DFT-PBEsol gives neutral silicon on the palladium site in PdNiSi₄ in R3̄m (24-site supercell) a density of states within about 0.4 eV of the Fermi level of 0.318 states/eV per atom.
DFT-PBE predicts that the (100) facet of ordered Ti₀.₅Zr₀.₅O₂ in P4̄2₁m (9.5 Å thick layer) has an electron affinity of 4.52 eV.